First-principles data

We ran harmonic transition-state theory on rev-vdW-DF2 on the reaction Si(CH3)(OC(CF3)(CHC(CF3)(O)))* → SiOC(CF3)(CHC(CF3)(O))* + CH3* on Ir(111) (remark: this method missed its lab check on barriers) and found that its log10 of the forward rate coefficient in s⁻¹ at 200 °C is -0.1, its log10 of the forward rate coefficient in s⁻¹ at 300 °C is 2.3, its log10 of the forward rate coefficient in s⁻¹ at 400 °C is 4.0 and its log₁₀(k_−1/s⁻¹), reverse step, per site with θ = 1 for each reacting adsorbate, T = 300 °C is 7.9. When the reaction NH2* + triazole → C2H2N3* + NH3 (triazole = 1,2,4-triazole) on amorphous Si3N4 with 4.3 NH2 and 4.3 NH per nm² (1.16 nm² cell, gas at 10 Pa) is calculated with transition-state theory on optB88-vdW//r2SCAN+rVV10 (remark: r2SCAN+rVV10 missed its lab check on sticking probabilities; a lower path may exist; its edge-sharing tetrahedra may be unusually reactive; one patch of a glass that a learned potential made; the slab has a lower form), the activation energy for reaction out of the adsorbed state from the Arrhenius equation at 250 °C is 1.36 eV, the common logarithm of the forward reaction rate coefficient (per second, from the adsorbed state) at 250 °C is -0.7, the log10 of the reverse rate constant in s⁻¹ at 250 °C is 0.7 and the log10 of the reaction probability per surface collision at 250 °C is -7.9. We ran ωB97M-V/SMD//B3LYP-D4 with no outer waters and a literature proton hydration energy on the deprotonation of [Hf(C₄H₃O₆)(OH)(H₂O)₃] in water to give [Hf(C₄H₃O₆)(OH)₂(H₂O)]⁻, H₂O and H⁺ (ligand, in any protonation state: L-tartrate) (remark: this method missed its lab check; the method's mean absolute error on like measurements is 4.1 log units) and found that its pKa value at 25 °C is 0.1 and its standard reaction free energy ΔG° at 25 °C is 0.5 kJ mol⁻¹. We ran CCSD(T)//ωB97X-D3(BJ) on the gas-phase dissociation SiCl2(OiPr) → SiCl(OiPr) + Cl (remark: not checked against measurements) and found that its 0 K bond dissociation energy is 2.64 eV. When an F atom (bonded to Si of the surface) of reacted hexafluorobutadiene (split into C4F5 (on Ni and Si) and F (on Si)) on bare (010) surface of NiSi (space group Pnma, b < a and b < c) (coverage 0.89 × 10¹⁴ cm⁻²) is calculated with PBEsol ΔSCF on r2SCAN+rVV10 geometries (remark: not checked against measurements; the thin slab distorts; the surface is metastable, as it has a lower form; other products may be lower), the core-level shift (CLS) of F 1s, after addition of the surface's pre-adsorption work function, with respect to F bonded to C and 1.35 Å from its heavy neighbour in the free C₄F₆ molecule is -3.98 eV. When adsorbed CCCHCHCCHO on Mo(111) is calculated with rev-vdW-DF2, the Bader net charge Q_ads is -2.97 e, the Δφ on adsorption at 1.2 nm² per adsorbate is -0.12 eV and the highest-frequency harmonic mode of the adsorbate is 3053 1/cm. We ran r2SCAN on an N atom (bonded to 6 Ti at 2.05 to 2.15 Å; 1.2 Å into the electrode from the electrode's outer plane that the polarization points away from) in a stack of orthorhombic Hf₀.₅Zr₀.₅O₂ thin film between (111)-oriented TiN electrodes (remark: one small model of the interface; the stack's own moments are left out) and found that its Bader partial charge q of nitrogen (ground state) is -1.88 e. We ran HSE06 ΔSCF on r2SCAN+rVV10 geometries on a Hf atom (bonded to 4 F, and to 3 O of the surface) of intact adsorbed HfF4 on amorphous HfO2 with 6.7 OH per nm² (coverage 0.84 per nm²) (remark: not checked against measurements; one small patch, and a learned potential made the glass; less sure for a transition metal in a compound) and found that its ΔBE(Hf 4f7/2) vs. gas-phase HfF₄ (reference Hf bonded to 4 F) is -3.27 eV.